Computed values

With r²SCAN+rVV10, we obtain for Ir3BSb (P-1) a heat of formation of -0.13 eV/atom.
With r²SCAN, we obtain for MoGaYO6 (Pc) a heat of formation of -2.52 eV/atom.
Calculations on Ti2CaTe5 (Cmcm) with r²SCAN yield a heat of formation of -1.00 eV/atom.
With r²SCAN+rVV10, we obtain for ScMoSbO6 (Cmmm) a heat of formation of -2.39 eV/atom.
Calculations on Cu3LaO6 (P-3m1) with r²SCAN yield a heat of formation of -1.36 eV/atom.
With PBEsol, we obtain for V2CoN3 (R-3m) a heat of formation of -0.85 eV/atom.
With r²SCAN+rVV10, we obtain for Mg2SnMoSe6 (P-1) a heat of formation of -0.87 eV/atom.
With r²SCAN, we obtain for RuY2O5 (P21/c) a heat of formation of -2.81 eV/atom.
With r²SCAN+U, we obtain for Th2Mo2O7 (Fd-3m) a heat of formation of -3.12 eV/atom.
Calculations on Bi2SrO6 (P-31m) with r²SCAN yield a heat of formation of -1.49 eV/atom.
With r²SCAN, we obtain for NbLa2O4 (P4/mmm) a heat of formation of -3.16 eV/atom.
Calculations on CsLi5Te3 (P42/mnm) (no spin) with HSEsol yield a heat of formation of -1.14 eV/atom.
With r²SCAN, we obtain for Ta3Te (C2/m) a heat of formation of -0.14 eV/atom.
With PBEsol, we obtain for AuAl (P21/m) a heat of formation of -0.43 eV/atom. In the lab, AuAl (phase not stated) shows a formation enthalpy of -18.5 kcal/mol, or -0.401 eV/atom (298 K).
Calculations on ZrY4Si (Pbcm) with r²SCAN yield a heat of formation of -0.32 eV/atom.
Calculations on Mo9Ge (P-1) with r²SCAN yield a heat of formation of 0.05 eV/atom.